Crystal & Symmetry & Method & Result \\
\hline
La2O6PtZn & R-3, no. 148 & DFT-r2SCAN & gap slope with pressure 20.9 meV/GPa; calculated gap slope with log volume -3.56 eV; calculated least direct gap slope with log volume -3.56 eV; hydrostatic bulk modulus 170 GPa \\
InTe3Y & Ama2, no. 40 & r2SCAN+rVV10 & gap slope with pressure -87.1 meV/GPa; calculated gap slope with log volume 1.30 eV; hydrostatic bulk modulus 14.9 GPa \\
Ag2Cs3KSb2 & Pm, no. 6 & r2SCAN+rVV10 & gap slope with pressure -33.9 meV/GPa; calculated gap slope with log volume 0.60 eV; calculated least direct gap slope with log volume 0.60 eV; hydrostatic bulk modulus 17.7 GPa \\
Ag2CaF6Mg & P21/c, no. 14 & DFT-r2SCAN & gap slope with pressure 6.5 meV/GPa; calculated gap slope with log volume -0.53 eV; calculated least direct gap slope with log volume -0.65 eV; hydrostatic bulk modulus 81.8 GPa \\
MnCrTeO6 & C2/c & r2SCAN+U & gap slope with pressure 32.9 meV/GPa; calculated gap slope with log volume -4.66 eV; log moment slope with log volume 0.28; hydrostatic bulk modulus 142 GPa \\
SrYIn & Pnma & DFT-r2SCAN & gap slope with pressure -9.7 meV/GPa; calculated gap slope with log volume 0.34 eV; calculated least direct gap slope with log volume 0.23 eV; hydrostatic bulk modulus 34.9 GPa \\
PaS3 & P21/m, no. 11 & r2SCAN+rVV10 & gap slope with pressure -24.3 meV/GPa; calculated gap slope with log volume 0.74 eV; calculated least direct gap slope with log volume 0.85 eV; hydrostatic bulk modulus 30.5 GPa \\
hexagonal lithium manganese borate & - & r2SCAN+U & gap slope with pressure 9.4 meV/GPa; calculated gap slope with log volume -0.96 eV; calculated least direct gap slope with log volume -0.96 eV; log moment slope with log volume 0.08; hydrostatic bulk modulus 101 GPa \\
CuF9Pd3 & Cc, no. 9 & DFT-r2SCAN & gap slope with pressure -23.5 meV/GPa; calculated gap slope with log volume 0.67 eV; calculated least direct gap slope with log volume 0.80 eV; log moment slope with log volume -0.26; hydrostatic bulk modulus 28.6 GPa \\
LaCoB5O10 & P21/c & r2SCAN+U & gap slope with pressure -3.7 meV/GPa; calculated gap slope with log volume 0.58 eV; calculated least direct gap slope with log volume 0.50 eV; log moment slope with log volume -0.01; hydrostatic bulk modulus 157 GPa \\
nalipoite (Li2NaO4P) & - & DFT-r2SCAN & gap slope with pressure 92.2 meV/GPa; calculated gap slope with log volume -5.85 eV; calculated least direct gap slope with log volume -5.85 eV; hydrostatic bulk modulus 63.4 GPa \\
Cu3FeO16P4 & Pm, no. 6 & r2SCAN+U & gap slope with pressure -5.8 meV/GPa; calculated gap slope with log volume 0.22 eV; calculated least direct gap slope with log volume 0.22 eV; log moment slope with log volume 0.02; hydrostatic bulk modulus 37.6 GPa \\